Simulation summary

PBE run on ZnCdC2O6 (space group R-3) finished: volume = 11 Å³/atom
PBEsol run on BaSrHfTiO6 (space group P4/mmm) finished: density = 6.930 g/cm³, mean distance to the nearest neighbour = 2.149 Å, lattice constant a = 5.688 Å, lattice constant c = 8.108 Å
PBEsol run on PbSi5 (space group P3m1), uniaxial strain ε = +1.2% along [0001] finished: lattice constant a = 3.977 Å, lattice constant c = 10.01 Å, density = 4.211 g/cm³, mean distance to the nearest neighbour = 2.404 Å, shortest distance from Si to its first shell of neighbours = 2.347 Å, longest distance from Si to its first shell of neighbours = 2.669 Å
rigid-ion Morse (force field) run on CaZnO2 (space group P-4m2) finished: bulk modulus = 85 GPa
revPBE run on Co3PdGeSi3 (space group Pm), on the lattice of Pt3PdGeSi3 finished: density of states within about 0.2 eV of the Fermi level = 0.539 states/eV per atom
SevenNet-0 (machine-learned potential) run on Cs2FeCdC6N6 (space group Fm-3m), under biaxial strain of -1.2% in the (001) plane finished: energy relative to the unstrained cell = 1.365 meV/atom, mean in-plane stress, positive in tension = -0.993 GPa
vdW-DF2 run on antifluorite Mg2Sn (remark: doubtful) finished: density of states within about 0.2 eV of the Fermi level = 0.127 states/eV per atom
PBE run on InGaP2 (space group R3m), -1% biaxial strain in the (0001) plane finished: strain normal to the (0001) plane = 0.454 %
PBE run on Si5Ge4Sn (space group R3m), under biaxial strain of +0.8% in the (0001) plane finished: volume = 23 Å³/atom
PET-OMAD-S (machine-learned potential) run on Ba2Ru2N3F3 (space group Fmm2), uniaxial strain ε = -0.8% along [100] finished: volume = 19 Å³/atom
r²SCAN+rVV10 run on BaGeF2I2 (space group R-3m), in the unit cell of PbGeF2I2 finished: calculated band gap = 1.4 eV
MACE-MPA-0 (machine-learned potential) run on Mg4SeTe3 (space group P-4m2), under biaxial strain of +1.5% in the (100) plane finished: energy relative to the unstrained cell = 2.951 meV/atom, mean in-plane stress, positive in tension = 0.971 GPa
PBE run on RuAg2 (space group Fm-3m) (remark: doubtful) finished: density of states within about 0.2 eV of the Fermi level = 0.594 states/eV per atom, mean Fermi velocity = 2.353 10⁵ m/s, spin polarisation near the Fermi level = -59.67 %
PBEsol run on GaSc2BN4 (space group Pm), in the unit cell of GaAl2BN4 finished: hole mass (harmonic mean over directions) = 1.363 m_e
PBEsol run on PbSn4Se5 (space group I4/mmm), under biaxial strain of +2.4% in the (001) plane finished: mean in-plane stress, positive in tension = 3.146 GPa
revPBE+D3(BJ) run on KCaCl3 (space group Pm-3m) (remark: doubtful: it includes the strain energy of another functional's geometry) finished: formation energy = -2.4 eV/atom [experimental value: KCaCl3 (orthorhombic, Pnma): formation enthalpy = -1244.3 kJ/mol (298 K)]
HSE06@PBE run on MgHg2S3 (space group Pmn21) finished: calculated band gap = 1.2 eV
PET-MAD-S 1.6 (machine-learned potential) run on NaAgO (space group F-43m), under biaxial strain of +1% in the (001) plane (remark: without LO-TO splitting) finished: highest zone-center phonon = 243 cm-1
PBEsol run on PbSe, sheet, -1.2% biaxial strain in its plane finished: electron effective mass = 0.11 m_e
optB88-vdW run on PbSiGe2 (space group P-4m2) (remark: without LO-TO splitting) finished: highest zone-center phonon = 339 cm-1
PBE run on Sr2TiSnO6 (space group I4/m), uniaxial strain ε = +3% along [001] finished: volume = 13 Å³/atom
SevenNet-l3i5 (machine-learned potential) run on Ag3AsS3 (space group R3c), -3% uniaxial strain along [0001] (remark: doubtful: it relaxed to a cell whose proportions differ from the given one's by over 8%) finished: energy relative to the unstrained cell = 0.320 meV/atom, uniaxial stress, positive in tension = -0.135 GPa
PBE run on Ta7Fe6B8 (space group P6/m) finished: lattice constant a = 9.056 Å, lattice constant c = 3.189 Å
PBEsol run on CuZn3O4 (space group Imm2) (remark: doubtful) finished: density of states within about 0.2 eV of the Fermi level = 0.140 states/eV per atom, spin polarisation near the Fermi level = -94.80 %